Calculated properties

Co4/Pt(111), unreacted with the surface; r2SCAN+rVV10 (remark: this method missed its lab check); energy of the heaped or upright form less the flat-lying form: 0.96 eV
gaseous SnMe2(iPr), name: isopropyldimethyltin; ωB97M-V//ωB97X-D3(BJ); Sn 5p character of the vertically ionized orbital: 61 %; C 2p character of the vertically ionized orbital: 15 %; Sn 5s character of the vertically ionized orbital: 13 %; H 1s character of the vertically ionized orbital: 6 %; root-mean-square (RMS) radius of the orbital from which the electron is removed in vertical ionization: 2.0 Å
D023 Al3Zr(114) / 7.7 F atoms per nm² / D023 Al3Zr(114) junction, written bottom/top, close-packed rows ∥, the two leads aligned with each other; r2SCAN (remark: this method missed its lab check; an idealized interface; the parted faces rebuild); work of separation along the weakest cleavage plane: 1.57 J m-2
exchange reaction Rh(CH2CHCH2)3(g) + BCl3(g) → Rh(CH2CHCH2)2Cl(g) + BCl2CH2CHCH2(g); ωB97M-V//ωB97X-D3(BJ); Eckart tunneling correction factor for the highest transition state at 100 °C: 1; Eckart tunneling correction factor for the highest transition state at 200 °C: 1; Eckart tunneling correction factor for the highest transition state at 300 °C: 1; Eckart tunneling correction factor for the highest transition state at 400 °C: 1